Calculated properties

According to r2SCAN + SOC, fcc Tl (after r2SCAN structural relaxation) (remark: the lattice has imaginary phonons at 295 K in one or more functionals) has a specific Sharvin conductance, (001) plane of 0.849 ×10¹⁵ S/m², a specific Sharvin conductance, (110) plane of 0.792 ×10¹⁵ S/m² and a specific Sharvin conductance, (111) plane of 0.833 ×10¹⁵ S/m². At the r2SCAN-D4//ωB97X-D3(BJ) level, the gas-phase ion-pair formation e⁻ + [InBr3]2 → InBr3⁺ + InBr3⁻ + e⁻ (remark: not checked against measurements) shows a thermochemical threshold Eth(0 K) of 8.64 eV. According to rev-vdW-DF2, the reaction acac* → CH3C(CH)O* + CH3CO* on Mo(110) (acac: acetylacetonate) has a TS bond distance of the cleaving C–C bond of 1.96 Å, a ν‡ (magnitude of the imaginary frequency, fixed slab) of 292 cm-1, a q_Bader(ads) at the TS of -1.72 e and a ΔZPE‡ (forward) of -0.05 eV. According to scalar-relativistic r2SCAN, a pair of neutral Be and I atoms in vacuum (lowest electronic state identified) has a highest occupied orbital eigenvalue εH at 0.125 Å of -2.27 eV, a highest occupied orbital eigenvalue εH at 0.15 Å of -2.25 eV, a highest occupied orbital eigenvalue εH at 0.2 Å of -2.25 eV, a highest occupied orbital eigenvalue εH at 0.25 Å of -1.02 eV, a highest occupied orbital eigenvalue εH at 0.35 Å of -2.32 eV and a highest occupied orbital eigenvalue εH at 0.4 Å of -2.44 eV. At the HSE06 level, V_Si near the interface of 4H-SiC with SiO2 on both polar c-plane faces (3.8 Å from the SiO2/4H-SiC(000-1) interface (C face, interface 2), on the SiC side, site bonded to 4 C) (remark: one site in one model) shows a total spin magnetic moment (q = -1) of 3 Bohr magnetons, a smallest C-C interatomic distance across the vacant site (charge state -1) of 3.31 Å and a Hirshfeld spin population of the most spin-polarized atom, C, charge state -1 of 0.51 Bohr magnetons. At the ωB97M-V without VV10//ωB97X-D3(BJ) level, gaseous PH(NH2) (name: amidohydridophosphorus) (remark: not checked against measurements; a structure keeps a stray imaginary mode) shows an α_iso (static, electronic) of 5.89 Å³. At the ωB97M-V/SMD//B3LYP-D4 level, the first intermediate in the aqueous cleavage of the Si-H bond of SiH2F-H by water (3 further explicit waters, in pure water, associative path; at this point: adduct) shows a Wiberg bond index of the Si–H bond to the leaving group of 0.92, a net atomic charge of the silicon centre from intrinsic atomic orbitals of 1.07 e, an IAO atomic charge on the departing H atom of -0.19 e and a Si-O Wiberg bond order (new bond) of 0.19. According to transition-state theory on r2SCAN+rVV10, the reaction Si-H + H2O → Si-OH + H2 of one molecule with one Si-H bond in hydrogenated amorphous silicon carbonitride (SiCN:H) with 39% H (modelled as Si36N22C28H54) (at one 1.5 Å bond picked for a low transition state, with the attacked Si bonded to 1 H, 1 N and 2 C, and the leaving H to 1 Si) (remark: not checked against measurements; the glass is a bond-switching model; no tunnelling or back reaction) has a log10 of the pre-exponential factor in s⁻¹ at 900 °C, including the zero-point contribution of 11.6. At the r²SCAN level, a Ga atom (bonded to 5 O; to 4 O without the defect; 2.63 Å from the defect) at interstitial H (charge -1; as a hydroxyl; nearest metals Ga at 2.6 Å, Ga at 2.6 Å, In at 2.8 Å, Ga at 3.1 Å and Ga at 3.1 Å) in amorphous In-Ga oxide (In:Ga = 1:5) (remark: such values missed their lab check; a learned potential made the glass; metals trap two of the electrons, and in HSE06 such forms are almost never as stable as charge +1) shows a quadrupole interaction constant C_Q of the ⁷¹Ga nucleus of -19.0 MHz and an asymmetry parameter η of the electric field gradient tensor of 0.77. At the RPBE ΔSCF on r2SCAN+rVV10 geometries level, a surface O atom (bonded to 3 Ru, and to Mo of the adsorbate; 0.1 Å above the adsorbate-free surface's top heavy atom) beside intact adsorbed MoF6 on Ru(0001)-p(2×2)-O (θ = 1/4, hcp sites) (θ = 0.99 nm⁻²) (remark: its lab check passed, but had no case like this; partly dissociated, with a bond stretched by over 18%) shows a BE(O 1s) relative to the Fermi edge with single-line experimental calibration of 530.65 eV. At the LDA on r2SCAN+rVV10 geometries level, an unsupported 6-cation-layer ZrO2 (100) slab cleaved from the antipolar Pbca phase (hkl in the 10.1 × 5.3 × 5.1 Å cell setting, NH-for-O substitution at 1 per 27 Å² on each face) (remark: not checked against measurements; sensitive to the arrangement of H) shows an absolute value of the vacuum-level discontinuity across the film of 0.00 eV. According to transition-state theory on rev-vdW-DF2//r2SCAN+rVV10, the etch step (*Si)SiBr3 + *Si-Br → *Si-*Si + SiBr4(g), where the two that stay were already bonded before the step (SiBr4 leaving, with a neighbour's Br; once the site has reacted with 2 HBr) on Si(100)-(2×1) slab fully Br-capped at the dimers, one Br per dimer atom (A = 1.18 nm² per surface cell) (remark: r2SCAN+rVV10 missed its lab check on barriers; includes the strain of a crowded layer; its electronic state is in doubt) has a log10 of the rate constant of the barrier-crossing step at 25 °C, with k in s⁻¹ of 5.8, a log10 of the rate constant of the barrier-crossing step at 250 °C, with k in s⁻¹ of 9.3 and a log10 of the rate constant of the barrier-crossing step at 600 °C, with k in s⁻¹ of 11.1.